DFT results

VTiO4 in C2/m | r²SCAN | lattice constant a 12.19 angstrom | unit-cell edge length b 3.738 angstrom | cell length c 6.454 angstrom | density 3.846 g/cm³ | average nearest-neighbor distance 1.823 angstrom | conventional-cell β 107.0 °